AgSe2 [Pnnm], no spin
functional: r2SCAN+rVV10
ΔE<sub>f</sub>: -0.08 eV per atom